Compound & Space group & Case & Functional & Remark & Result & measured \\
\hline
Mg3MnO4 & I4/mmm, No. 139 & - & r²SCAN+U & without scattering by spins & r2SCAN+U phonon thermal conductivity in the a direction at 300 K from Boltzmann transport theory 20.39 W/mK; lattice thermal conductivity along the b axis at 300 K (BTE, r2SCAN+U) 20.39 W/mK; phonon thermal conductivity in the c direction at 300 K from the BTE with r2SCAN+U force constants 19.59 W/mK; largest principal value of the r2SCAN+U BTE lattice thermal conductivity tensor at 300 K 20.39 W/mK; r2SCAN+U BTE mean phonon thermal conductivity at 300 K neglecting phonon-isotope scattering 20.56 W/mK & - \\
ordered CuAlSe0.5S1.5(11-1) surface & C2, No. 5 & - & r2SCAN & - & E_surf 0.58 J m-2 & - \\
BaSmCuS3 & Cmcm & - & r²SCANh & 4f levels left out & theoretical minimum direct band gap 2.23 eV; theoretical band gap with SOC 1.99 eV & - \\
MgP4O6Cl10 & P-1, No. 2 & - & HSE06 & - & theoretical minimum direct band gap 5.49 eV & - \\
antiperovskite Y3SnC(110) surface & - & - & r2SCAN & - & E_surf 1.32 J m-2 & - \\
Ag2SiO3 & P212121, No. 19 & - & r2SCAN & - & r2SCAN phonon thermal conductivity in the a direction at 300 K from Boltzmann transport theory 1.98 W/mK; b-axis κ_l at T = 300 K obtained by solving the BTE with the r²SCAN functional 1.07 W/mK; lattice contribution to the c-axis thermal conductivity at 300 K from Boltzmann transport theory at the r2SCAN level 1.39 W/mK; phonon mean free path at 50% cumulative lattice thermal conductivity at 300 K (BTE, r2SCAN) 6.5 nm; mean κ_lat at 300 K with no phonon–isotope scattering (r2SCAN phonon BTE) 1.49 W/mK; r2SCAN BTE 4ph share of heat-carrying phonon scattering at T = 300 K 13.0 % & - \\
BaSiP2 & C2/c, No. 15 & - & r2SCAN & - & r2SCAN phonon thermal conductivity in the a direction at 300 K from Boltzmann transport theory 1.22 W/mK; b-axis κ_l at T = 300 K obtained by solving the BTE with the r²SCAN functional 1.15 W/mK; lattice contribution to the c-axis thermal conductivity at 300 K from Boltzmann transport theory at the r2SCAN level 0.60 W/mK; phonon mean free path at 50% cumulative lattice thermal conductivity at 300 K (BTE, r2SCAN) 5.0 nm; mean κ_lat at 300 K with no phonon–isotope scattering (r2SCAN phonon BTE) 0.99 W/mK; r2SCAN BTE 4ph share of heat-carrying phonon scattering at T = 300 K 16.4 % & - \\
AlS & R-3m, No. 166 & - & r2SCAN & - & electron band mass 0.45 m_0 & - \\
Y4AgHg3 & I4/mmm & - & PBEsol & - & net magnetization 0.00 μB/atom & - \\
inverse spinel NiGa2O4 & Imma, No. 74 & - & HSE06 & - & phonon mean free path at 50% cumulative lattice thermal conductivity at 300 K (BTE, HSE06) 240.6 nm; 4ph share of the total scattering rate of heat-carrying phonons at 300 K (HSE06 phonon BTE) 3.6 % & - \\
HgBeTe2 & I-42d, No. 122 & - & r²SCAN+rVV10 & - & density 6.97 g/cm³; E_hull (compound itself excluded from the hull) 13 meV/atom; cohesive energy (E_coh) 2.71 eV/atom & - \\
GeVO4 & I41md & - & r²SCAN+U & without scattering by spins & r2SCAN+U phonon thermal conductivity in the a direction at 300 K from Boltzmann transport theory 17.19 W/mK; lattice thermal conductivity along the b axis at 300 K (BTE, r2SCAN+U) 17.19 W/mK; phonon thermal conductivity in the c direction at 300 K from the BTE with r2SCAN+U force constants 22.06 W/mK; largest principal value of the r2SCAN+U BTE lattice thermal conductivity tensor at 300 K 22.06 W/mK; r2SCAN+U BTE mean phonon thermal conductivity at 300 K neglecting phonon-isotope scattering 19.06 W/mK & - \\
Cd2Si2AsP3 & C2 & - & HSE06 & - & lattice contribution to the a-axis thermal conductivity at 300 K (HSE06 + BTE) 10.58 W/mK; κ_L along b at 300 K (BTE, HSE06) 10.69 W/mK; lattice thermal cond. κ_latt ∥ c (T = 300 K, HSE06, Boltzmann eq.) 11.24 W/mK; phonon mean free path at 50% cumulative lattice thermal conductivity at 300 K (BTE, HSE06) 385.2 nm; isotropic average of κ_l at 300 K in the absence of isotopic disorder (HSE06 Boltzmann transport calculation) 10.97 W/mK; 4ph share of the total scattering rate of heat-carrying phonons at 300 K (HSE06 phonon BTE) 9.0 % & - \\
Sc2UO6 & P321, No. 150 & - & r2SCAN & - & net magnetization 0.00 μB/atom & - \\
K4RuO4 & I4/m, No. 87 & - & Meep, on r²SCAN with the gap of HSE06 & - & WGP ER (λ = 365 nm) 0.7 dB; WGP transmittance at 365 nm 95 % & - \\
BaGa2SiS6 & P1, No. 1 & - & HSE06 & - & lattice contribution to the a-axis thermal conductivity at 300 K (HSE06 + BTE) 0.76 W/mK; κ_L along b at 300 K (BTE, HSE06) 0.84 W/mK; lattice thermal cond. κ_latt ∥ c (T = 300 K, HSE06, Boltzmann eq.) 0.79 W/mK; phonon mean free path at 50% cumulative lattice thermal conductivity at 300 K (BTE, HSE06) 13.0 nm; isotropic average of κ_l at 300 K in the absence of isotopic disorder (HSE06 Boltzmann transport calculation) 0.82 W/mK; 4ph share of the total scattering rate of heat-carrying phonons at 300 K (HSE06 phonon BTE) 14.0 % & - \\
Cu3TaTeS3 & R3m, No. 160 & - & r²SCAN+rVV10 & - & theoretical bandgap energy 1.72 eV & - \\
KSb & P21/c, No. 14 & - & Boltzmann equation in r²SCAN & - & Wigner coherence term as a fraction of the total lattice thermal conductivity at 300 K (r2SCAN, Boltzmann transport) 16.75 %; r2SCAN Boltzmann-transport lattice thermal conductivity anisotropy (highest/lowest direction) at 300 K 1.68; lowest principal lattice thermal conductivity at 300 K from the phonon Boltzmann equation with r2SCAN force constants 0.51 W/mK; r2SCAN BTE mode-averaged phonon linewidth normalized by frequency at 300 K 3.98 %; mean phonon thermal conductivity at 300 K calculated with the r2SCAN functional 0.652 W/mK & - \\
spinel ZnGa2O4 & - & - & G0W0 from r²SCAN (with r²SCAN's spin-orbit coupling added) & - & theoretical smallest direct gap from G0W0 with spin-orbit coupling 5.23 eV; theoretical G₀W₀+SOC gap difference E_g(direct) − E_g(fundamental) 0.25 eV & - \\
RbBiTe2 & R-3m, No. 166 & - & r²SCAN+rVV10 & - & density 5.97 g/cm³; E_hull (compound itself excluded from the hull) -38 meV/atom; cohesive energy (E_coh) 2.82 eV/atom & - \\
Ga2Te3 & Imm2, No. 44 & - & r2SCAN & - & theoretical bandgap energy 0.54 eV & Ga2Te3 (sphalerite type, F-43m): band gap 1.1 eV \\
C15 ZrW2 & - & - & r²SCAN, with independent particles & - & 193 nm k value of the film 2.97; film RI at 193 nm 1.77; film thickness required to reach an optical density of 3 at 193 nm 36 nm & - \\
CuFeO3 & R-3, No. 148 & - & r²SCAN+U & - & largest atom-resolved magnetic moment 3.82 μB; spontaneous magnetization 0.72 T; energy advantage of parallel spin alignment over the best alternative arrangement -255 meV per magnetic atom & - \\
HfCrSi & Pnma, No. 62 & - & r²SCAN, for the best-conducting or the mean polarisation & above a zero of ε1 at 1.76 eV that is too damped to count & first plasmon energy E_p (best-conducting or mean polarisation) 18.87 eV & - \\
Tb2FeCo2 & Immm, No. 71 & - & r²SCAN+DMFT at 600 K with a fixed double counting, paramagnetic, from the conductivity under 0.5 eV & - & plasma energy ħω_p from σ_1(ω) below 0.5 eV in dynamical mean-field theory 4.09 eV & - \\
Sc4CoNi2 & R-3m, No. 166 & - & r2SCAN & - & E_form -0.32 eV/atom & - \\
Sc4CoGe8 & Pmm2 & - & r2SCAN & - & theoretical bandgap energy 0.00 eV & - \\
MgIrO4 & P21/c & - & r²SCAN+DMFT at 600 K & with mostly assumed scattering & paramagnetic DMFT electronic thermal conductivity at 600 K 7.0 W/mK & - \\
Tm2CdIn5 & P4/mmm, No. 123 & - & r2SCAN & 4f moments left out & net magnetization 0.00 μB/atom & - \\
Fe-langasite Sr3Fe3SbSi2O14 & - & - & r²SCAN+U & - & density 4.45 g/cm³; E_hull (compound itself excluded from the hull) -2 meV/atom & - \\
Y2GeP & C2/m, No. 12 & temperature: 300 & Boltzmann equation in the hybrid HSE06 & without scattering by electrons; metallic, and in good metals electrons carry most of the heat; the lattice part leaves out scattering by electrons, so may be too high & κ_l,avg (HSE06, T = 300 K) 6.22 W/mK; lattice contribution to the thermal conductivity at 300 K, minimized over direction (Boltzmann equation, HSE06 hybrid functional) 5.68 W/mK; κ_L,max/κ_L,min at 300 K (HSE06, BTE) 1.23 & - \\
α-GaPO4 & - & - & r2SCAN & - & density 3.55 g/cm³; E_hull (compound itself excluded from the hull) -60 meV/atom; cohesive energy (E_coh) 5.24 eV/atom & density 3.57 g/cm³ \\